Computed values

crystal & symmetry & theory & mean density of states in a window of roughly ±0.4 eV centred on E$_F$ [states/eV per atom] \\
\hline
Ga3AlN3As & Pm & DFT-PBEsol & 0.060 \\